DFT results

## AlSi3/a-ZrO2
r²SCAN results
remark: a learned potential made the glass
work function of the parted electrode: 4.313 eV
unrelaxed work of separation: 2.425 J/m²